r2SCAN gives AgAuS [No. 12] (remark: without LO-TO splitting) a highest-frequency Γ mode without LO–TO splitting of 376 cm-1. phonons alone in r2SCAN, at 300 K gives ScTaC2 [I41/amd] a r2SCAN electron mean free path at 300 K of 13.7 nm. r2SCAN+rVV10 predicts that ClLuS [No. 59] has a crystal density of 5.35 g/cc and a cohesive energy of the solid of 5.47 eV/atom. r2SCAN gives B2Na3O6Sc [No. 147] a static εr of 8.9. HSE06 gives NaI2O4F3 [C2/m] a net magnetic moment μ of 0.00 μB/atom. G0W0 with spin-orbit coupling predicts that Cl6PtTl2 [No. 225] has a theoretical E_gap of 3.49 eV. r2SCAN+rVV10 gives Cu2GeSe4Sr [No. 23] an average volume per atom of 23.5 Å3/atom. r2SCAN gives AlSiTe3 [No. 162] an electron DOS mass of 0.75 m0, a minimum directional electron effective mass of 0.40 m0, an effective electron mass mn* in the direction of largest mass of 0.44 m0, a splitting between the lowest and next conduction bands at the conduction band minimum of 0.37 eV, a DOS effective mass md* for holes of 3.28 m0 and a minimum eigenvalue of the hole effective-mass tensor of 0.43 m0. r2SCAN+rVV10 predicts that AsI2Pd2 [No. 160] has an average volume per atom of 24.5 Å3/atom. r2SCAN predicts that Yb2RhAg3 [R-3m] has a heat of formation of -0.36 eV/atom. r2SCAN+rVV10 gives Hg5O [No. 166] an average volume per atom of 21.7 Å3/atom. r2SCAN+rVV10 predicts that AsNaTe2 [No. 4] has a crystal density of 4.93 g/cc and a cohesive energy of the solid of 2.71 eV/atom. r2SCAN gives NaZnF3 [Pnma] a static εr of 9.1. r2SCAN predicts that Ba4O12P3Zn [No. 164] has a net magnetic moment μ of 0.00 μB/atom. r2SCAN+rVV10 predicts that KCuAl2Se4 [Ama2] has a me* of 0.26 m0. r2SCAN+rVV10 gives Cl4Gd2O2Sn [No. 99] a crystal density of 5.08 g/cc, an energy relative to competing phases of 113 meV per atom and a cohesive energy of the solid of 5.16 eV/atom. r2SCAN predicts that Ge6HgN24Si12 [No. 174] has an average volume per atom of 10.9 Å3/atom. r2SCAN predicts that Pr2Ta2O7Cl2 [C2/m] (remark: 4f moments left out) has a net magnetic moment μ of 0.00 μB/atom. PBEsol, at 300 K with vibrations predicts that Cu4PS [P4/mmm] has a finite-temperature volume V at 300 K (DFT-PBEsol, vibrations included) of 13.79 Å3/atom. Measurements on NaAlO2 (Pna21) find a refractive index of 1.566 (at 589 nm). r2SCAN, of the electrons alone gives NaAlO2 [P4/nmm] an index of refraction (n) of 1.603 and a linear birefringence of 0.052. r2SCAN+rVV10 gives BiNNd2 [No. 129] an average volume per atom of 25.9 Å3/atom. optB86b-vdW gives Cl3H4N [No. 160] a crystal density of 1.90 g/cc and an energy relative to competing phases of 19 meV per atom. r2SCAN predicts that AlLiMgPd [No. 216] has a crystal density of 4.49 g/cc, an energy relative to competing phases of -9 meV per atom and an electronic DOS g(EF) of 0.31 per eV per atom. r2SCAN gives AsKRu [No. 129] a net magnetic moment μ of 0.00 μB/atom.